Calculated properties

Within harmonic transition-state theory on r2SCAN+rVV10//rev-vdW-DF2, bond scission HCHO* → CH2* + O* on Mo(110) bearing 1.1 coadsorbed toluene per nm² (cell cross-section 1.75 nm^2) (remark: the same calculation in rev-vdW-DF2 missed its lab check on clean surfaces' barriers) is found to have a log10 of the forward rate coefficient in s⁻¹ at 200 °C of 8.7, a log10 of the forward rate coefficient in s⁻¹ at 300 °C of 9.5, a log10 of the forward rate coefficient in s⁻¹ at 400 °C of 10.1 and a 300 °C reverse rate constant per site at unit coverages, log10(k/s⁻¹) of -6.1.
adsorbed BH3 → adsorbed BH2 + adsorbed H on Ru(0001) bearing 3.1 Me-amd ligands per nm² (1.59 nm² cell, Me-amd: N,N'-dimethylacetamidinate) was studied in harmonic transition-state theory on r2SCAN+rVV10//rev-vdW-DF2 (remark: the same calculation in rev-vdW-DF2 missed its lab check on clean surfaces' barriers), where its log10 of the forward rate coefficient in s⁻¹ at 200 °C equals 11.9, its log10 of the forward rate coefficient in s⁻¹ at 300 °C equals 12.2, its log10 of the forward rate coefficient in s⁻¹ at 400 °C equals 12.4 and its 300 °C reverse rate constant per site at unit coverages, log10(k/s⁻¹) equals 11.2.
the reaction HCHO* → HCO* + H* on Ir(111) precovered with 3.1 acac per nm² (1.61 nm² cell, acac: acetylacetonate) was studied in harmonic transition-state theory on rev-vdW-DF2 (remark: this method missed its lab check on clean surfaces' barriers; the layer rearranges into a higher form than its reference, and a lower one may exist; the layer has a lower arrangement that the search missed; the search may have missed a lower arrangement of the layer; the saddle is mainly another motion than the bond's breaking), where its log10 of the forward rate coefficient in s⁻¹ at 200 °C equals 12.1, its log10 of the forward rate coefficient in s⁻¹ at 300 °C equals 12.2 and its log10 of the forward rate coefficient in s⁻¹ at 400 °C equals 12.3.
the reaction CH2C(O)CHC(O)O* → CH2C(O)CHCO* + O* on Rh(100) was studied in harmonic transition-state theory on r2SCAN+rVV10//rev-vdW-DF2 (remark: the same calculation in rev-vdW-DF2 missed its lab check on barriers), where its log10 of the forward rate coefficient in s⁻¹ at 200 °C equals -0.7, its log10 of the forward rate coefficient in s⁻¹ at 300 °C equals 1.7, its log10 of the forward rate coefficient in s⁻¹ at 400 °C equals 3.5 and its 300 °C reverse rate constant per site at unit coverages, log10(k/s⁻¹) equals -0.7.